Computed values

[HSE06 hybrid DFT] Mg3Zn2O5 (C2/m), +1.5% biaxial strain in the (010) plane, other dimensions held (remark: without LO-TO splitting): top optical phonon = 559 cm-1
[SevenNet-0 (machine-learned potential)] NbRh3Al2 (P4/mmm), in the NbRh3Ga2 lattice (remark: without LO-TO splitting): top optical phonon = 354 cm-1
[PET-OMat-S (machine-learned potential)] Hf2VCN2 (Cm) (remark: without LO-TO splitting): top optical phonon = 623 cm-1
[r2SCAN meta-GGA] ZrSn3S8 (R-3m) (remark: without LO-TO splitting): top optical phonon = 332 cm-1
[PET-MAD-S 1.6 (machine-learned potential)] ZrV2C2 (Immm) (remark: without LO-TO splitting): top optical phonon = 648 cm-1
[GGA-PBEsol] MgCd3Hg2Te6 (P3m1) (remark: without LO-TO splitting): top optical phonon = 258 cm-1
[MACE-MPA-0 (machine-learned potential)] TiPt4Al (Cmmm) (remark: without LO-TO splitting): top optical phonon = 328 cm-1
[r2SCAN+rVV10] ordered Ga0.5Al1.5Se0.5Te2.5 (Pm), in the GaSb3SeTe5 lattice (remark: without LO-TO splitting): top optical phonon = 410 cm-1
[rVV10] BiSb3Te6 (Pm) (remark: without LO-TO splitting): top optical phonon = 151 cm-1
[r2SCAN meta-GGA] PbWF6 (P312) (remark: doubtful: differences from other cells or methods may come from unequal k-meshes, smearings or other settings; without LO-TO splitting): top optical phonon = 565 cm-1
[GGA-PBEsol] Ba2P (I4/mmm) (remark: without LO-TO splitting): top optical phonon = 224 cm-1
[GGA-PBEsol] Sc2S3 (C2/m) (remark: without LO-TO splitting): top optical phonon = 369 cm-1
[SevenNet-l3i5 (machine-learned potential)] PdIrGeSi (Cmmm) (remark: doubtful: it relaxed to a cell whose proportions differ from the given one's by over 8%; without LO-TO splitting): top optical phonon = 436 cm-1
[r2SCAN meta-GGA] stannite Cu2HgSiTe4 (I-42m), -0.8% uniaxial strain along [100] (remark: without LO-TO splitting): top optical phonon = 351 cm-1
[GGA-PBEsol] ordered Mg0.8Zn0.2O (Immm), -2% biaxial strain parallel to (010) (remark: without LO-TO splitting): top optical phonon = 645 cm-1
[GGA-PBEsol] LiCd2GaSe4 (I-4) (remark: without LO-TO splitting): top optical phonon = 362 cm-1
[SevenNet-0+D3(BJ) (machine-learned potential)] BaMgB2O5 (C2), biaxially strained by +1% in the (100) plane, cell otherwise fixed (remark: without LO-TO splitting): top optical phonon = 1313 cm-1
[PBEsol+D3(BJ)] RbGeO6I (P312) (remark: without LO-TO splitting): top optical phonon = 694 cm-1
[HSE06 hybrid DFT] CdHfO3 (Cmcm) (remark: without LO-TO splitting): top optical phonon = 695 cm-1
[GGA-PBEsol] PdIn2 (P4/nmm) (remark: without LO-TO splitting): top optical phonon = 171 cm-1
[MACE-MPA-0 (machine-learned potential)] NaAg4Br5 (I4/mmm) (remark: without LO-TO splitting): top optical phonon = 147 cm-1
[PET-OMat-S (machine-learned potential)] Ti3Co2Cu (P-3m1) (remark: without LO-TO splitting): top optical phonon = 276 cm-1
[PET-MAD-S 1.6+D3(BJ) (machine-learned potential)] Cs2PbH4 (I4/mmm) (remark: without LO-TO splitting): top optical phonon = 987 cm-1
[PET-OMat-S (machine-learned potential)] OsGaIn (I4mm) (remark: without LO-TO splitting): top optical phonon = 214 cm-1
[PET-OMat-S (machine-learned potential)] Mo2Cu3Ni (P-6m2), in the Mo2Ru3Ni lattice (remark: without LO-TO splitting): top optical phonon = 248 cm-1
[GGA-PBEsol] BaZnSi (P-6m2) (remark: without LO-TO splitting): top optical phonon = 268 cm-1
[r2SCAN meta-GGA] InGa6P7 (R3m), under an applied pressure of 2 GPa (remark: without LO-TO splitting): top optical phonon = 403 cm-1
[AM05] ScRhAu2 (P4/mmm) (remark: without LO-TO splitting): top optical phonon = 245 cm-1
[optPBE-vdW] RbAu3Te2 (P-3m1) (remark: doubtful: it relaxed to a cell whose proportions differ from the given one's by over 8%; without LO-TO splitting): top optical phonon = 189 cm-1
[PET-MAD-S 1.6 (machine-learned potential)] CsZnSb (P63/mmc) (remark: without LO-TO splitting): top optical phonon = 197 cm-1
[GGA-PBEsol] fluorite-type AuIn2 (remark: without LO-TO splitting): top optical phonon = 120 cm-1
[r2SCAN meta-GGA] RbCu4P3 (R-3m) (remark: without LO-TO splitting): top optical phonon = 338 cm-1